At the DFT-HSE06 level, the (F_O–F_O) defect complex in β-Ga2O3 (space group C2/m, #12) (remark: shallow levels aren't counted) shows a q (only stable state) of 2 e.
According to r2SCAN+rVV10, the (10-14) face of TlErS2 (space group R-3m, #166) (S-terminated, with TlEr beneath) has a surface energy γ of 0.58 J/m².
According to DFT-r2SCAN, the (1-10) face of Cu2ZnSnSe3S (space group P1, #1) (CuSnSeS-terminated, with ZnSe beneath, from the bulk band edges) has a conduction band minimum below the vacuum level of 5.08 eV.
At the DFT-HSE06 level, the (110) surface of Ga2SbP (space group I-42d) (ending in Ga over SbP, from the bulk band edges) shows a conduction band minimum below the vacuum level of 3.55 eV.
According to r2SCAN+rVV10, the (010) face of TaS4 (space group C2/c, #15) (S-terminated, with 2 S beneath) has a mean tensile surface stress (τ11 + τ22)/2 of 0.1 N/m.
At the DFT-r2SCAN level, the (001) face of Zr5Mo (space group C2/m, #12) (terminated by a half layer of Zr, with Zr and Zr beneath) shows a vertical relaxation of surface zirconium (negative towards the centre of the slab) of -0.26 Å.
According to DFT-HSE06, the (100) surface of spinel ZnCr2S4 (space group Fd-3m) (ending in half a plane of Zn over 2 S, from the bulk band edges) has a conduction band minimum below the vacuum level of 4.89 eV.
According to DFT-HSE06, Se on Br's site in K3B6O10Br (space group R3m) has a charge-state transition level (0/+) referenced to the VBM of 0.76 eV, a charge-state transition level (0/+) under the CBM of 5.89 eV, a charge-state transition level (-/0) referenced to the VBM of 3.41 eV and a charge-state transition level (-/0) under the CBM of 3.24 eV.